| compound | case | functional | remark | ε_xx^∞ (x ⊥ c) | optical dielectric constant along the c-axis |
|---|---|---|---|---|---|
| wurtzite-structure Al0.67Sc0.33N with 16.7% of its cation sites occupied by La | (0001) film at +1% biaxial strain, one quasi-random Al24Sc16La8N48 cell | DFT (LDA) | the same calculation in r2SCAN+rVV10 missed its lab check | 6.41 | 6.59 |
| wurtzite ZnO co-doped with Li (8.33% of cation sites) and Ga (8.33% of cation sites) | stress-free, one quasi-random Zn40Li4Ga4O48 cell | r2SCAN+rVV10 | this method missed its lab check | 4.20 | 4.26 |
| wurtzite-structure AlN with 27.1% of its cation sites occupied by Sc | stress-free, one quasi-random Al35Sc13N48 cell | DFT-PBEsol | the same calculation in r2SCAN+rVV10 missed its lab check | 5.25 | 5.53 |
| wurtzite Al0.75Sc0.25N co-doped with Mg (2.08% of cation sites) and Hf (2.08% of cation sites) | stress-free, one quasi-random Al34Sc12HfMgN48 cell | DFT (LDA) | the same calculation in r2SCAN+rVV10 missed its lab check | 5.22 | 5.49 |
| wurtzite-structure Al0.83Sc0.17N with 12.5% of its cation sites occupied by Gd | stress-free, one quasi-random Al34Sc8Gd6N48 cell | DFT (LDA) | the same calculation in r2SCAN+rVV10 missed its lab check | 5.46 | 5.69 |
| wurtzite AlN:Hf with 6.25% cation-site substitution and 2.08% of cation sites vacant for charge compensation | (0001) film at -2% biaxial strain, one quasi-random Al44Hf3N48 cell | DFT-PBEsol | the same calculation in r2SCAN+rVV10 missed its lab check | 4.75 | 5.02 |
| wurtzite-structure GaN with 8.33% of its cation sites occupied by La | (0001) film at +3% biaxial strain, one quasi-random Ga44La4N48 cell | DFT-PBEsol | the same calculation in r2SCAN+rVV10 missed its lab check | 6.67 | 6.62 |
| wurtzite-structure AlN with 33.3% of its cation sites occupied by In | (0001) film at +1% biaxial strain, one quasi-random Al32In16N48 cell | DFT-r2SCAN | the same calculation in r2SCAN+rVV10 missed its lab check | 5.04 | 5.23 |
| wurtzite Al0.67Sc0.33N:Hf with 6.25% cation-site substitution and 2.08% of cation sites vacant for charge compensation | stress-free, one quasi-random Al28Sc16Hf3N48 cell | DFT (LDA) | the same calculation in r2SCAN+rVV10 missed its lab check | 5.59 | 5.97 |
| wurtzite-structure Al0.67Sc0.33N with 8.33% of its cation sites occupied by B | (0001) film at +1% biaxial strain, one quasi-random Al28Sc16B4N48 cell | DFT (LDA) | the same calculation in r2SCAN+rVV10 missed its lab check | 5.57 | 5.92 |
| wurtzite GaN co-doped with Mg (8.33% of cation sites) and Si (8.33% of cation sites) | (0001) film at 0% biaxial strain, one quasi-random Ga40Mg4Si4N48 cell | DFT (LDA) | the same calculation in r2SCAN+rVV10 missed its lab check | 5.49 | 5.67 |
| wurtzite AlN co-doped with Zn (12.5% of cation sites) and Ti (12.5% of cation sites) | stress-free, one quasi-random Al36Zn6Ti6N48 cell | DFT-r2SCAN | the same calculation in r2SCAN+rVV10 missed its lab check | 4.97 | 5.34 |
| wurtzite AlN with Ca on 16.7% of the cation sites and Zr on 16.7% of the cation sites | (0001) film at 0% biaxial strain, one quasi-random Al32Ca8Zr8N48 cell | DFT-r2SCAN | the same calculation in r2SCAN+rVV10 missed its lab check | 5.08 | 5.23 |
| wurtzite AlN co-doped with Ca (8.33% of cation sites) and Ti (8.33% of cation sites) | (0001) film at +2% biaxial strain, one quasi-random Al40Ca4Ti4N48 cell | DFT (LDA) | the same calculation in r2SCAN+rVV10 missed its lab check | 5.13 | 5.45 |
| wurtzite-structure Al0.75Sc0.25N with 4.17% of its cation sites occupied by La | stress-free, one quasi-random Al34Sc12La2N48 cell | r2SCAN+rVV10 | this method missed its lab check | 5.05 | 5.19 |
| wurtzite-structure AlN with 8.33% of its cation sites occupied by B | stress-free, one quasi-random Al44B4N48 cell | DFT-HSE06 | the same calculation in r2SCAN+rVV10 missed its lab check | 4.20 | 4.38 |
| wurtzite AlN with Ca on 8.33% of the cation sites and Si on 8.33% of the cation sites | (0001) film at +2% biaxial strain, one quasi-random Al40Ca4Si4N48 cell | DFT-r2SCAN | the same calculation in r2SCAN+rVV10 missed its lab check | 4.39 | 4.52 |
| wurtzite-structure AlN with 33.3% of its cation sites occupied by Y | (0001) film at +1% biaxial strain, one quasi-random Al32Y16N48 cell | DFT-r2SCAN | the same calculation in r2SCAN+rVV10 missed its lab check | 5.16 | 5.23 |
| wurtzite-structure AlN with 8.33% of its cation sites occupied by Sc | (0001) film at -1% biaxial strain, one quasi-random Al44Sc4N48 cell | DFT (LDA) | the same calculation in r2SCAN+rVV10 missed its lab check | 4.66 | 4.91 |
| wurtzite-structure GaN with 50% of its cation sites occupied by Sc | (0001) film at +3% biaxial strain, one quasi-random Ga24Sc24N48 cell | DFT (LDA) | the same calculation in r2SCAN+rVV10 missed its lab check | 6.63 | 7.10 |
| wurtzite Al0.75Sc0.25N with O on 6.25% of the anion sites and compensating vacancies on 2.08% of the cation sites | (0001) film at 0% biaxial strain, one quasi-random Al35Sc12N45O3 cell | DFT (LDA) | the same calculation in r2SCAN+rVV10 missed its lab check | 5.00 | 5.20 |
| wurtzite-structure Al0.83Sc0.17N with 12.5% of its cation sites occupied by Y | stress-free, one quasi-random Al34Sc8Y6N48 cell | DFT-HSE06 | the same calculation in r2SCAN+rVV10 missed its lab check | 4.73 | 4.93 |
| wurtzite-structure GaN with 8.33% of its cation sites occupied by Y | (0001) film at -1% biaxial strain, one quasi-random Ga44Y4N48 cell | DFT (LDA) | the same calculation in r2SCAN+rVV10 missed its lab check | 5.83 | 6.06 |
| wurtzite AlN co-doped with Ca (16.7% of cation sites) and Ti (16.7% of cation sites) | (0001) film at -3% biaxial strain, one quasi-random Al32Ca8Ti8N48 cell | DFT-PBEsol | the same calculation in r2SCAN+rVV10 missed its lab check | 5.66 | 5.90 |
| wurtzite-type ZnO | (0001) film at -3% biaxial strain | r2SCAN+rVV10 | this method missed its lab check | 4.36 | 4.60 |
| wurtzite-structure GaN with 8.33% of its cation sites occupied by B | (0001) film at -3% biaxial strain, one quasi-random Ga44B4N48 cell | r2SCAN+rVV10 | this method missed its lab check | 5.17 | 5.63 |
| wurtzite ZnO with Be on 8.33% of the cation sites | (0001) film at -1% biaxial strain, one quasi-random Zn44Be4O48 cell | DFT-r2SCAN | the same calculation in r2SCAN+rVV10 missed its lab check | 4.12 | 4.24 |
| wurtzite GaN co-doped with Sr (12.5% of cation sites) and Sn (12.5% of cation sites) | stress-free, one quasi-random Ga36Sr6Sn6N48 cell | DFT-HSE06 | the same calculation in r2SCAN+rVV10 missed its lab check | 5.55 | 5.63 |
| Al0.75Sc0.25N:As (wurtzite, 2.08% of anion sites substituted) | stress-free, one quasi-random Al36Sc12N47As cell | DFT-r2SCAN | the same calculation in r2SCAN+rVV10 missed its lab check | 4.89 | 5.17 |
| Al0.67Sc0.33N:P (wurtzite, 8.33% of anion sites substituted) | stress-free, one quasi-random Al32Sc16P4N44 cell | DFT-PBEsol | the same calculation in r2SCAN+rVV10 missed its lab check | 5.97 | 6.54 |
| wurtzite-structure Al0.75Sc0.25N with 4.17% of its cation sites occupied by Lu | stress-free, one quasi-random Al34Sc12Lu2N48 cell | DFT-PBEsol | the same calculation in r2SCAN+rVV10 missed its lab check | 5.32 | 5.58 |
| wurtzite GaN with B on 4.17% of the cation sites | (0001) film at +2% biaxial strain, one quasi-random Ga46B2N48 cell | DFT (LDA) | the same calculation in r2SCAN+rVV10 missed its lab check | 5.84 | 5.85 |